Formula; Method; Distance between the Ti and Br atoms of the reacting bond in the first reactant [Å]; Mayer bond order of the first reactant's reacting titanium–bromine bond; Hirshfeld charge of Ti in the first reactant [e]; R_Al–H (reacting bond in reactant 2) [Å]; Mayer bond order (MBO) of the reactive Al–H bond in the second reactant; Charge on the aluminum centre in the second reactant by Hirshfeld partitioning [e]
the gas-phase ligand exchange TiHBr3 + AlH3 → TiH2Br2 + AlH2Br; ωB97X-D3(BJ); 2.30; 1.20; 0.34; 1.59; 0.95; 0.49